At the r2SCAN+rVV10 level, BaTm₂Te₄ [Pnma, no. 62] shows a tellurium 5p band centre (filled states only, valence band top at zero) of -2.08 eV.
At the r2SCAN+rVV10 level, RbLuMnTe₃ [Cmcm, no. 63] shows a manganese 3d band centre (filled states only, valence band top at zero) of -2.88 eV, a number of electrons in occupied 5s states per Te atom of 1.8, a tellurium 5s band centre (filled states only, valence band top at zero) of -10.41 eV, a number of electrons in occupied 5p states per Te atom of 4.8 and a tellurium 5p band centre (filled states only, valence band top at zero) of -1.93 eV.
According to r2SCAN+rVV10, Sb₂PoSe₂ [R3m, no. 160] has a selenium 4p band centre (filled states only, valence band top at zero) of -2.93 eV.
At the r²SCAN level, Ag₂CdSiSe₂S₂ [Fmm2, no. 42] shows a selenium 4p band centre (filled states only, valence band top at zero) of -2.92 eV, a number of electrons in occupied 3p states per S atom of 4.9 and a sulfur 3p band centre (filled states only, valence band top at zero) of -3.48 eV.